DFT results

According to PBEsol+SOC, MoRu$_4$Ge$_3$ (I4/mmm) has a calculated band gap of 0.00 eV.

According to DD-RSH-CAM, SnPtO$_4$ (P2/m) has a calculated band gap of 2.18 eV.

At the hybrid DFT (HSE06) level, TiFeGa (I4mm) (on the lattice of VFeGa) shows a calculated band gap of 0.00 eV.

According to HSEsol, In$_2$P$_2$SnO$_8$ (P-3) has a calculated band gap of 3.76 eV.

At the RS-DDH level, Al$_5$Sb$_3$Se$_3$ (Pmm2) (+2.4% uniaxial strain along [010]) shows a calculated band gap of 1.49 eV.

At the TPSS level, B$_4$PAsSb$_2$ (Pmm2) shows a calculated band gap of 0.22 eV.

Measurements on SrIn2O4 (tunnel structure, Pnma) find a band gap of 3.6 eV. According to DFT-PBEsol, SrIn2O4 (Ama2) has a calculated band gap of 1.30 eV.

At the DFT-PBEsol level, Ti$_3$Co$_2$Si$_3$ (Cmcm) (+2.4% uniaxial strain along [010]) shows a calculated band gap of 0.00 eV.